{"compound": "AgLaY", "space_group": "Cmcm, orthorhombic", "system": "on the lattice of MgLaY", "method": "r2SCAN meta-GGA", "average nearest-neighbor distance ⟨d_NN⟩ [Å]": 3.186, "mean Ag-site bond distance (CN = 12) [Å]": 3.486}